a 2-atom Cu cluster on bare cubic TaN(100), distorted, lowest flat-lying form
functional: GGA-PBEsol
remark: a soft, vacancy-free slab, unlike the real crystal
shortest Cu-Cu distance in the cluster: 2.32 Å
shortest bond length to surface N: 1.93 Å
sum of the Bader charges of the cluster atoms: -0.14 e
m_s of the cluster (Hirshfeld, net): 0.0 μ_B
E_adh (vs. isolated cluster at its as-adsorbed geometry, positive if bound): 3.37 eV